Simulation summary

Formula & Case & Theory & Remark & ΔE$_f$(min) + ΔE$_m$(long-range) for charge state +1 [eV] \\
\hline
interstitial H in amorphous InGaZnO4 of low density (4.75 g/cm³) & 168-atom sample no. 1, Fermi level at the conduction band minimum, against ½H2 & HISS & a learned potential made the glass; the activation energy is too high, to judge by measurements & 0.80 \\